{"formula": "BaCu2Al3", "sg": "P6/mmm", "case": "(11-20) surface", "xc": "r2SCAN+rVV10", "surface energy [J/m²]": 1.0}
{"formula": "GaInN2", "sg": "Pmc2_1, No. 26", "case": "(1 0 0) surface", "xc": "r²SCAN", "surface energy [J/m²]": 1.6}
{"formula": "OPtY3", "sg": "Cmcm, No. 63", "case": "(0 4 1) surface", "xc": "r2SCAN+rVV10", "surface energy [J/m²]": 1.3}
{"formula": "o-B3Ni4", "case": "(1 0 1) surface, spin polarization neglected", "xc": "GGA-PBEsol", "surface energy [J/m²]": 2.5}